crystal & symmetry & case & theory & remark & average surface stress (f$_{xx}$ + f$_{yy}$)/2 (positive in tension) [N/m] \\
\hline
K2NiF4-type Ba2RuO4 & I4/mmm & (110) surface, ending in half a plane of O over Ba2RuO2 & r²SCAN & - & 0.4 \\
Ca2LaRh & Cmcm & (021) surface, ending in Ca over Ca and Rh & r²SCAN & - & 0.2 \\
Ca3YSe4 & Cmmm & (201) surface, ending in Ca3YSe4 over Ca3YSe4 & r²SCAN+rVV10 & - & 1.0 \\
Mg$_{2}$Pd$_{3}$Sn & P-3m1, #164 & (10-10) slab, MgPd-terminated, with PdSn beneath & r²SCAN & - & 1.2 \\
ErZrSb & I4/mmm, #139 & (0 0 1) slab, Er-terminated, with Sb beneath & r²SCAN & - & -0.8 \\
DyMoB$_{4}$ & Pbam, #55 & (0 1 0) slab, B-terminated, with B and Dy beneath & r²SCAN & 4f levels left out & -0.5 \\
Ir6Sn5B2 & P-62m & (10-10) surface, ending in Sn over Sn and 2 Ir & r²SCAN & - & 0.3 \\
M-YTaO$_{4}$ & - & (1 1 -1) slab, O-terminated, with Y beneath & r²SCAN & - & 1.8 \\
MnPd$_{2}$ & Pnma, #62 & (1 0 0) slab, Pd-terminated, with MnPd beneath & r²SCAN & - & 1.1 \\
Ag$_{2}$Pd(SO$_{4}$)$_{2}$ & P-1, #2 & (0 1 1) slab, Ag-terminated, with O beneath & r²SCAN & - & -0.4 \\
Rh$_{2}$CuGe & Fm-3m, #225 & (1 1 0) slab, Rh$_{2}$CuGe-terminated, with Rh$_{2}$CuGe beneath & r²SCAN & - & 3.1 \\
YbB2 & P6/mmm & (10-10) surface, ending in half a plane of Yb over B & r²SCAN & - & 1.2 \\
rock-salt SnSb & - & (1 1 0) slab, terminated by half a plane of SnSb, with SnSb beneath & r²SCAN+rVV10 & - & 0.6 \\
Ca$_{2}$Bi & I4/mmm, #139 & (1 0 1) slab, terminated by half a plane of Ca, with Ca and Bi beneath & r²SCAN+rVV10 & - & 0.2 \\
CaAg2GeS4 & I-42m & (100) surface, ending in 2 S over CaAg2Ge & r²SCAN & - & 1.4 \\
CaCu5-type ThFe$_{5}$ & - & (10-11) slab, terminated by half a plane of Fe, with Fe and ThFe$_{2}$ beneath & r²SCAN & - & 0.9 \\
Cr$_{3}$SnN & P-4m2, #115 & (1 1 0) slab, terminated by half a plane of Cr, with CrSnN beneath & r²SCAN & - & 1.1 \\
La4SnBi2 & I-42d & (110) surface, ending in half a plane of La over Bi & r²SCAN+rVV10 & - & 0.6 \\
TlSn$_{2}$Br$_{5}$ & I4/mcm, #140 & (0 0 1) slab, terminated by half a plane of Sn$_{2}$Br, with 2 Br beneath & r²SCAN+rVV10 & - & 0.3 \\
Ca$_{2}$ZnSi$_{3}$ & Fmmm, #69 & (1 1 1) slab, terminated by 2 Si, with 2 Ca beneath & r²SCAN & - & 0.9 \\
PdGe$_{2}$ & Fm-3m, #225 & (1 0 0) slab, terminated by half a plane of Pd, with 2 Ge beneath & r²SCAN & - & 0.6 \\
BaAg$_{2}$MgV$_{2}$O$_{8}$ & P-3, #147 & (10-10) slab, terminated by AgO (out of AgVO$_{2}$), with VO (out of AgVO$_{2}$) and O beneath & r²SCAN & - & 0.2 \\
tarapacaite (K$_{2}$CrO$_{4}$) & - & (1 0 0) slab, KO-terminated, with K beneath & r²SCAN & - & -0.1 \\
CuGeF$_{6}$ & P-1, #2 & (0 1 0) slab, F-terminated, with 2 F beneath & r²SCAN & - & 0.4 \\